DFT results

We ran PBEsol on HSE06 geometries on C on O's site next to Ga on In's site in bixbyite In2O3 (space group Ia-3) (charge +3, spin 1/2, on the In site with 6 O at a mean 2.19 Å, about C1 symmetry, nucleus: In with 5 O at 2.08 to 2.29 Å, 6.24 Å from the atom with the most spin) (remark: probably depends on the cell's size) and found that its indium-115 quadrupole coupling constant eQV_zz/h is 215 MHz and its site spin magnetisation (Voronoi-cell integration) is 0.012 electrons.